Calculated properties

hybrid DFT (HSE06) predicts that Hf3ON (space group R3m) (constrained to the Hf3CN lattice) has a N(E) within ~0.2 eV of EF of 0.294 states/eV per atom. HSEsol+SOC gives AlGeSi6 (space group R3) (constrained to the SnGeSi6 lattice) a N(E) within ~0.2 eV of EF of 0.203 states/eV per atom. optB86b-vdW predicts that Heusler Co2MnGa (space group Fm-3m) (-0.8% uniaxial deformation along [110]) has a N(E) within ~0.2 eV of EF of 0.574 states/eV per atom, an average electron speed at the Fermi level of 1.857 10⁵ m/s, a spin polarisation near the Fermi level of 74.60 % and a maximum spin magnetic moment on a single atom of 2.677 Bohr magnetons. When unstrained Co2MnGa (L21, Fm-3m) is measured, the ordered moment is 3 μB (for Mn). hybrid DFT (HSE06) predicts that Ca2HfTaSb4 (space group P2/m) has a N(E) within ~0.2 eV of EF of 0.373 states/eV per atom. hybrid DFT (HSE06) predicts that TiTaAgAl5 (space group P4/mmm) has a N(E) within ~0.2 eV of EF of 0.499 states/eV per atom. DFT (PBEsol) gives In3NAs2 (space group P3m1) (+2% biaxial strain in the (10-10) plane) a N(E) within ~0.2 eV of EF of 0.143 states/eV per atom, an E_strain of 6.249 meV per atom and an average in-plane stress (tensile positive) of 2.147 GPa. DFT (LDA) predicts that Ir2InSn (space group P4/mmm) has a N(E) within ~0.2 eV of EF of 0.269 states/eV per atom. DFT (LDA) gives CaAu2P (space group Cm) a N(E) within ~0.2 eV of EF of 0.410 states/eV per atom, an average electron speed at the Fermi level of 4.575 10⁵ m/s, a direction-averaged Drude plasma frequency of 3.575 eV and a directionally averaged resistivity–mean free path product of 19.68 10⁻¹⁶ Ω m².